First-principles data

chalcopyrite-type zinc silicon diphosphide, ε_biax = +0.8% in the (001) plane; HSE06 hybrid DFT; volume: 19 Å³ per atom